compound, symmetry, system, theory, result, lab value
tetragonal Pb₂MoO₅, I4mm, -, G0W0+BSE, binding energy of the lowest direct exciton 1.208 eV; energy of the lowest bright exciton 3.269 eV; refractive index at 589 nm with excitons 2.205, Pb2MoO5 (C2/m): refractive index = 2.226 (mean index)
CsPCl6, F-43m, -, HSE06+BSE, binding energy of the lowest direct exciton 2.497 eV; energy of the lowest bright exciton 1.808 eV, -
tetragonal Cs₃GaF₆, I4/mmm, -, HSE06+BSE, binding energy of the lowest direct exciton 1.402 eV; onset of strong absorption (10 per μm) 6.519 eV; reflectance at 589 nm 4.888 %; refractive index at 589 nm 1.568, -
triclinic Sc₂Si₄O₁₁, P-1, under uniaxial strain of -0.8% in the [100] direction, G0W0+BSE, binding energy of the lowest direct exciton 1.711 eV; energy of the lowest bright exciton 6.316 eV; refractive index at 589 nm with excitons 1.621, -
monoclinic TiSiO₄, P2₁, -, HSE06+BSE, binding energy of the lowest direct exciton 1.419 eV; energy of the lowest bright exciton 4.025 eV; refractive index at 589 nm with excitons 1.732, -
monoclinic Ta₂O₅, C2/m, "+4.5% shear, axes [001] and [010]", HSE06+BSE, binding energy of the lowest direct exciton 0.759 eV; energy of the lowest bright exciton 4.063 eV; onset of strong absorption (10 per μm) 3.924 eV; reflectance at 589 nm 12.18 %; refractive index at 589 nm 2.072, "unstrained Ta2O5 (phase not stated): refractive index = 2.24 (single crystal, at 514.5 nm)"
monoclinic AsOF, Cc, (100) in-plane biaxial strain of +3%, HSE06+BSE, binding energy of the lowest direct exciton 1.323 eV; energy of the lowest bright exciton 4.320 eV; refractive index at 589 nm with excitons 1.876, -
rhombohedral Na₂SrBe₂F₈, R-3m, "+3.6% shear, axes [11-20] and [1-100]", HSE06+BSE, binding energy of the lowest direct exciton 1.835 eV; energy of the lowest bright exciton 7.671 eV; refractive index at 589 nm with excitons 1.451, -